First-principles data

ScTaO4 [P-4m2] | MACE-MPA-0 (machine-learned potential) (remark: without LO-TO splitting) | highest zone-center phonon frequency 647 cm⁻¹